When adsorbed MoCl4 on Mo(321) with preadsorbed H at 10.8 atoms/nm² (1.11 nm² cell) is calculated with RPBE//rev-vdW-DF2 (remark: the same calculation in rev-vdW-DF2 missed its lab check on clean surfaces; an adsorbed state may be short-lived; it may split as it lands), the ΔE_ads (negative for stable adsorption) is -2.38 eV and the shift in adsorption energy vs. the clean surface (positive if weaker) is 1.48 eV.
When SiH3CH3 adsorbed on the CH3O-precovered Si-terminated TaSi2(10-12) surface (7.9 CH3O/nm²) (1.53 nm² cell) is calculated with r²SCAN+rVV10//rev-vdW-DF2 (remark: the same calculation in rev-vdW-DF2 missed its lab check on clean surfaces; the surface itself rearranges; the layer rearranges into a lower form than its reference; an adsorbed state may be short-lived; it may split as it lands; the layer has a lower arrangement that the search missed; the search may have missed a lower arrangement of the layer; may include a further rebuilding of the surface), the ΔE_ads (negative for stable adsorption) is -0.26 eV.